First-principles data

According to RPBE, Zn at the (11-21)[1-100] symmetric tilt grain boundary in hcp Ru (1.19 solute atoms per nm²) (remark: the same calculation in r2SCAN missed its lab check) has a segregation energy at the most stable site, relative to the most stable site in bulk Ru (negative = bound) of -0.56 eV.